Relaxed structures from a DFT study of SiBr3 adsorbed on Sc/Si-terminated ScSi(010) (axes c < a < b)

They can include metastable forms and reference structures, such as a clean host or a free molecule. Learned potentials proposed many of the starting structures, and made any amorphous part.

A slab (Br3Sc32Si33), relaxed in rev-vdW-DF2 with the first 32 atoms held:
68
Lattice="10.8048 0 0 -0.896 10.7675 0 0 0 25" pbc="T T F"
Sc 0.619 0.673 6
Sc 6.022 0.673 6
Sc 3.096 3.365 6
Sc 8.499 3.365 6
Sc 0.171 6.057 6
Sc 5.574 6.057 6
Sc 2.648 8.749 6
Sc 8.051 8.749 6
Si 3.321 0.673 6.562
Si 8.723 0.673 6.562
Si 0.395 3.365 6.562
Si 5.798 3.365 6.562
Si 2.873 6.057 6.562
Si 8.275 6.057 6.562
Si -0.053 8.749 6.562
Si 5.35 8.749 6.562
Si 4.559 2.019 8.182
Si 9.961 2.019 8.182
Si 1.634 4.711 8.182
Si 7.036 4.711 8.182
Si 4.111 7.403 8.182
Si 9.514 7.403 8.182
Si 1.186 10.095 8.182
Si 6.588 10.095 8.182
Sc 1.858 2.019 8.744
Sc 7.26 2.019 8.744
Sc 4.335 4.711 8.744
Sc 9.738 4.711 8.744
Sc 1.41 7.403 8.744
Sc 6.812 7.403 8.744
Sc 3.887 10.095 8.744
Sc 9.289 10.095 8.744
Sc 4.55 2.023 10.932
Sc 1.633 4.709 10.934
Sc 7.035 4.704 10.941
Sc 4.112 7.406 10.94
Sc 9.518 7.397 10.926
Sc 1.186 10.096 10.95
Sc 6.585 10.097 10.941
Sc 9.955 2.02 10.952
Si 1.847 2.018 11.503
Si 7.26 2.022 11.505
Si 4.337 4.719 11.492
Si 9.732 4.708 11.519
Si 1.415 7.4 11.507
Si 6.806 7.387 11.479
Si 3.887 10.093 11.5
Si 9.295 10.103 11.481
Si 8.067 8.711 13.017
Si 5.988 0.702 13.104
Si 0.181 6.052 13.145
Si 5.572 6.076 13.146
Si 0.604 0.684 13.17
Si 3.089 3.371 13.153
Si 8.492 3.352 13.173
Si 2.673 8.752 13.166
Sc 3.309 0.679 13.591
Sc 0.392 3.362 13.599
Sc 5.783 3.38 13.588
Sc 2.882 6.058 13.588
Sc -0.076 8.762 13.612
Sc 8.689 0.599 13.675
Sc 8.278 6.079 13.697
Sc 5.418 8.8 13.676
Si 9.15 8.818 15.796
Br 6.78 9.993 15.947
Br 8.12 6.61 16.363
Br 9.732 9.489 17.93

A slab (Br3Sc32Si33), relaxed in rev-vdW-DF2 with the first 32 atoms held:
68
Lattice="10.8048 0 0 -0.896 10.7675 0 0 0 25" pbc="T T F"
Sc 0.619 0.673 6
Sc 6.022 0.673 6
Sc 3.096 3.365 6
Sc 8.499 3.365 6
Sc 0.171 6.057 6
Sc 5.574 6.057 6
Sc 2.648 8.749 6
Sc 8.051 8.749 6
Si 3.321 0.673 6.562
Si 8.723 0.673 6.562
Si 0.395 3.365 6.562
Si 5.798 3.365 6.562
Si 2.873 6.057 6.562
Si 8.275 6.057 6.562
Si -0.053 8.749 6.562
Si 5.35 8.749 6.562
Si 4.559 2.019 8.182
Si 9.961 2.019 8.182
Si 1.634 4.711 8.182
Si 7.036 4.711 8.182
Si 4.111 7.403 8.182
Si 9.514 7.403 8.182
Si 1.186 10.095 8.182
Si 6.588 10.095 8.182
Sc 1.858 2.019 8.744
Sc 7.26 2.019 8.744
Sc 4.335 4.711 8.744
Sc 9.738 4.711 8.744
Sc 1.41 7.403 8.744
Sc 6.812 7.403 8.744
Sc 3.887 10.095 8.744
Sc 9.289 10.095 8.744
Sc 4.558 2.012 10.941
Sc 9.96 2.017 10.934
Sc 1.635 4.714 10.94
Sc 7.041 4.705 10.926
Sc 4.107 7.404 10.941
Sc 9.514 7.404 10.95
Sc 1.176 10.098 10.932
Sc 6.582 10.096 10.952
Si 1.859 2.027 11.493
Si 7.254 2.016 11.519
Si 4.329 4.694 11.478
Si 9.743 4.708 11.507
Si 1.409 7.401 11.5
Si 6.818 7.411 11.481
Si 3.887 10.097 11.506
Si 9.279 10.092 11.503
Si 5.59 6.019 13.017
Si 3.094 3.384 13.146
Si 8.508 3.36 13.144
Si 2.614 8.777 13.106
Si 0.611 0.679 13.153
Si 6.014 0.66 13.173
Si 0.196 6.059 13.167
Si 8.035 8.759 13.17
Sc 3.305 0.688 13.588
Sc 8.72 0.67 13.598
Sc 0.405 3.365 13.588
Sc 8.251 6.07 13.612
Sc -0.065 8.754 13.591
Sc 5.8 3.387 13.697
Sc 2.941 6.108 13.675
Sc 5.316 8.675 13.673
Si 6.674 6.128 15.799
Br 4.314 7.299 15.948
Br 5.657 3.913 16.366
Br 7.256 6.798 17.935

A slab (Br3Sc32Si33), relaxed in rev-vdW-DF2 with the first 32 atoms held:
68
Lattice="10.8048 0 0 -0.896 10.7675 0 0 0 25" pbc="T T F"
Sc 0.619 0.673 6
Sc 6.022 0.673 6
Sc 3.096 3.365 6
Sc 8.499 3.365 6
Sc 0.171 6.057 6
Sc 5.574 6.057 6
Sc 2.648 8.749 6
Sc 8.051 8.749 6
Si 3.321 0.673 6.562
Si 8.723 0.673 6.562
Si 0.395 3.365 6.562
Si 5.798 3.365 6.562
Si 2.873 6.057 6.562
Si 8.275 6.057 6.562
Si -0.053 8.749 6.562
Si 5.35 8.749 6.562
Si 4.559 2.019 8.182
Si 9.961 2.019 8.182
Si 1.634 4.711 8.182
Si 7.036 4.711 8.182
Si 4.111 7.403 8.182
Si 9.514 7.403 8.182
Si 1.186 10.095 8.182
Si 6.588 10.095 8.182
Sc 1.858 2.019 8.744
Sc 7.26 2.019 8.744
Sc 4.335 4.711 8.744
Sc 9.738 4.711 8.744
Sc 1.41 7.403 8.744
Sc 6.812 7.403 8.744
Sc 3.887 10.095 8.744
Sc 9.289 10.095 8.744
Sc 4.558 2.017 10.934
Sc 9.96 2.013 10.941
Sc 1.639 4.706 10.926
Sc 7.037 4.714 10.939
Sc 4.111 7.404 10.95
Sc 9.51 7.405 10.941
Sc 6.579 10.099 10.932
Sc 1.179 10.096 10.952
Si 1.853 2.016 11.519
Si 7.262 2.028 11.493
Si 4.341 4.708 11.507
Si 9.732 4.695 11.479
Si 1.415 7.412 11.482
Si 6.812 7.402 11.5
Si 3.876 10.093 11.503
Si 9.29 10.098 11.505
Si 0.187 6.019 13.019
Si 3.106 3.361 13.145
Si 8.496 3.384 13.146
Si 8.016 8.778 13.104
Si 0.612 0.66 13.173
Si 6.013 0.679 13.153
Si 5.598 6.06 13.165
Si 2.633 8.76 13.171
Sc 3.317 0.671 13.598
Sc 8.707 0.688 13.588
Sc 5.807 3.366 13.589
Sc 2.85 6.071 13.612
Sc 5.338 8.754 13.591
Sc 0.397 3.387 13.696
Sc 8.343 6.11 13.677
Sc -0.088 8.674 13.677
Si 1.278 6.131 15.795
Br 9.7 7.306 15.944
Br 0.241 3.928 16.361
Br 1.852 6.813 17.927

A slab (Br3Sc32Si33), relaxed in rev-vdW-DF2 with the first 32 atoms held:
68
Lattice="10.8048 0 0 -0.896 10.7675 0 0 0 25" pbc="T T F"
Sc 0.619 0.673 6
Sc 6.022 0.673 6
Sc 3.096 3.365 6
Sc 8.499 3.365 6
Sc 0.171 6.057 6
Sc 5.574 6.057 6
Sc 2.648 8.749 6
Sc 8.051 8.749 6
Si 3.321 0.673 6.562
Si 8.723 0.673 6.562
Si 0.395 3.365 6.562
Si 5.798 3.365 6.562
Si 2.873 6.057 6.562
Si 8.275 6.057 6.562
Si -0.053 8.749 6.562
Si 5.35 8.749 6.562
Si 4.559 2.019 8.182
Si 9.961 2.019 8.182
Si 1.634 4.711 8.182
Si 7.036 4.711 8.182
Si 4.111 7.403 8.182
Si 9.514 7.403 8.182
Si 1.186 10.095 8.182
Si 6.588 10.095 8.182
Sc 1.858 2.019 8.744
Sc 7.26 2.019 8.744
Sc 4.335 4.711 8.744
Sc 9.738 4.711 8.744
Sc 1.41 7.403 8.744
Sc 6.812 7.403 8.744
Sc 3.887 10.095 8.744
Sc 9.289 10.095 8.744
Sc 4.566 2.018 10.942
Sc 9.964 2.017 10.937
Sc 1.626 4.707 10.942
Sc 7.035 4.712 10.941
Sc 4.103 7.41 10.927
Sc 9.515 7.396 10.942
Sc 1.192 10.089 10.938
Sc 6.591 10.102 10.942
Si 1.867 2.018 11.494
Si 7.258 2.021 11.506
Si 4.326 4.711 11.483
Si 9.735 4.713 11.506
Si 1.409 7.396 11.513
Si 6.811 7.411 11.483
Si 3.893 10.096 11.513
Si 9.291 10.085 11.494
Si 5.545 6.083 13.047
Si 8.518 3.347 13.13
Si 3.111 3.361 13.143
Si 8.056 8.734 13.143
Si 0.626 0.667 13.156
Si 6.027 0.686 13.172
Si 0.159 6.051 13.172
Si 2.648 8.749 13.151
Sc 3.323 0.678 13.584
Sc 8.732 0.662 13.584
Sc 0.407 3.357 13.583
Sc 5.823 3.421 13.65
Sc -0.058 8.746 13.584
Sc 8.221 6.027 13.65
Sc 2.889 6.051 13.654
Sc 5.356 8.732 13.654
Br 6.901 4.835 16.058
Br 3.223 5.703 16.393
Br 5.726 8.426 16.394
Si 5.335 6.273 17.451
